Simulation summary

compound & space group & functional & result & measured \\
\hline
tetragonal cupric oxide & P4₂/m & r2SCAN & theoretical density 6.61 g/cm^3 & CuO (C2/c): density 6.5 g/cm³ (298 K) \\
orthorhombic GdNi₃IrB & Cmmm & r2SCAN & theoretical density 11.33 g/cm^3; signed distance to the hull of all other phases (positive above) -10 meV/atom; E_coh 5.73 eV atom⁻¹; D(E_F) 0.61 per eV per atom & - \\
triclinic radium azide & P1̄ & r2SCAN & theoretical density 4.59 g/cm^3; E_coh 4.49 eV atom⁻¹; D(E_F) 0.429 per eV per atom & - \\
tetragonal Na₂Ba₂SnO₅ & P4/mmm & r2SCAN & theoretical density 5.35 g/cm^3; signed distance to the hull of all other phases (positive above) 129 meV/atom; E_coh 4.50 eV atom⁻¹ & - \\
MgNi2Sb & Fm-3m & PBE & theoretical density 7.40 g/cm^3; signed distance to the hull of all other phases (positive above) 79 meV/atom; E_coh 3.65 eV atom⁻¹; D(E_F) 0.45 per eV per atom & - \\
Cs5Co2F12 & P2/m & r²SCAN+U & theoretical density 4.36 g/cm^3; signed distance to the hull of all other phases (positive above) 1 meV/atom & - \\
tetragonal zinc germanium nitride & P4̄m2 & r2SCAN & theoretical density 6.11 g/cm^3; signed distance to the hull of all other phases (positive above) 50 meV/atom; E_coh 4.02 eV atom⁻¹ & - \\
orthorhombic silver sodium nitrite & Fdd2 & r2SCAN & theoretical density 3.37 g/cm^3; signed distance to the hull of all other phases (positive above) 143 meV/atom; E_coh 3.66 eV atom⁻¹ & density 3.26 g/cm³ (II, 298 K) \\